Ga on In's site next to N on O's site in bixbyite In2O3 (space group Ia-3) (charge +2, spin 1/2, on the In site with 6 O at a mean 2.19 Å, about C1 symmetry, nucleus: In with 5 O at 2.10 to 2.17 Å, 3.04 Å from the atom with the most spin) was studied in HSE (remark: the isotropic part lacks core polarization), where its isotropic ¹¹⁵In hyperfine coupling a equals -23.0 MHz and its axial ¹¹⁵In hyperfine coupling b (A∥ = a + 2b) equals 3.80 MHz.